When HfTi4C5 (R-3m) is calculated with HSE, the average DOS within approximately ±0.4 eV of the Fermi level is 0.102 states/eV per atom. When a neutral Ti-on-Al antisite in TiCoPtAl (I-4m2) (32-atom cell, from the pure elements) is calculated with r²SCAN (remark: doubtful: the cells may be in different spin or electronic states, so their differences needn't come from the stated change), the defect formation enthalpy ΔHf is 0.89 eV. We ran DD-RSH-CAM on a neutral S vacancy (2-fold site) in Bi2S3 (P-1) (30-atom cell) and found that its calculated energy gap between occupied and unoccupied states is 0.635 eV. When a neutral vacancy on the Na sublattice (VNa) in Ge1 Na2 O3 (Cm) (36 atoms/cell) is calculated with r²SCAN (remark: doubtful), the total spin magnetic moment of the cell is 1 μ_B. We ran r²SCAN on Bi incorporated on the Sn sublattice (BiSn) (site 1 of 2) in ordered Si0.5Ge0.25Sn0.25 (R3m) (1 of 8 replaced) and found that its substitution energy E_sub is 1.27 eV. We ran MACE-MPA-0 (machine-learned potential) on P substituting for O (site 4 of 4) in beta-Li3TaO4 (C2/c) (1 in 16) and found that its substitution energy E_sub is 7.33 eV. We ran PBEsol+D3(BJ) on the (100) surface of Ba2CdAsBi (Cmc21) (9.4 Å film) and found that its ionization potential (IP) is 3.28 eV. We ran r²SCAN on Mg1 Ni2 P2 (I4/mmm) and found that its average DOS within approximately ±0.2 eV of the Fermi level is 0.408 states/eV per atom.